Calculated properties

## Ta5ReRu2Os2 in R-3m, spin-restricted
PBE results
G: 71 GPa
elastic modulus: 195 GPa

## Ti2ZnB2 in Cmmm
r2SCAN results
G: 153 GPa
elastic modulus: 356 GPa